Calculated properties

crystal; symmetry; functional; result; experiment
thallium nickel sulfide TlNi2S2; I4/mmm; PBE; "density 6.86 g/cc; energy above the convex hull of competing phases 41 meV per atom; atomisation energy per atom 3.86 eV per atom; DOS at EF 0.94 per eV per atom"; -
K3NbO4; I-42m; r²SCAN; "density 2.63 g/cc; energy above the convex hull of competing phases 42 meV per atom; atomisation energy per atom 4.89 eV per atom"; -
In2Mo3O12; C2; PBE; "density 3.11 g/cc; energy above the convex hull of competing phases 59 meV per atom; atomisation energy per atom 5.40 eV per atom"; -
TcBe2; P63/mmc; r²SCAN; "density 6.65 g/cc; energy above the convex hull of competing phases -94 meV per atom; atomisation energy per atom 5.04 eV per atom; DOS at EF 0.39 per eV per atom"; -
K4VSb3O12; R-3m; r²SCAN; "density 4.53 g/cc; energy above the convex hull of competing phases 85 meV per atom; atomisation energy per atom 4.38 eV per atom"; -
tin hydride SnH4; I-42m; rev-vdW-DF2; density 2.50 g/cc; -
BeSiO3; Pbcm; r²SCAN; "density 2.70 g/cc; energy above the convex hull of competing phases 25 meV per atom; atomisation energy per atom 6.39 eV per atom"; -
gold bromide Au3Br2; Cmcm; r2SCAN+D4; "density 9.45 g/cc; energy above the convex hull of competing phases 54 meV per atom"; -
Na2HF; Pnma; PBE; "density 1.70 g/cc; atomisation energy per atom 2.82 eV per atom"; -
LaAuSi; P-6m2; r²SCAN; "density 8.59 g/cc; energy above the convex hull of competing phases 13 meV per atom; atomisation energy per atom 4.94 eV per atom; DOS at EF 0.55 per eV per atom"; -
Bi2ThO3F4; P63/mmc; r²SCAN; "density 8.99 g/cc; energy above the convex hull of competing phases 46 meV per atom; atomisation energy per atom 5.12 eV per atom"; -
AgAsO2; C2; r²SCAN; density 5.34 g/cc; -
TiSi2; P6422; r²SCAN; "density 4.12 g/cc; energy above the convex hull of competing phases 38 meV per atom; atomisation energy per atom 5.18 eV per atom; DOS at EF 0.39 per eV per atom"; TiSi2 (C54, Fddd): density 4.04 g/cm³
NiFeO(AsO4); P4122; r2SCAN+U; "density 4.73 g/cc; energy above the convex hull of competing phases 32 meV per atom"; -
TlBaLaWO6; F-43m; r²SCAN; "density 7.89 g/cc; energy above the convex hull of competing phases 70 meV per atom; atomisation energy per atom 6.00 eV per atom"; -
silver mercury tin sulfide Ag2HgSnS4; Pc; r2SCAN+rVV10; "density 5.66 g/cc; energy above the convex hull of competing phases 16 meV per atom; atomisation energy per atom 3.15 eV per atom"; Ag2HgSnS4 (orthorhombic): density 5.774 g/cm³ (calculated from lattice parameters, X-ray)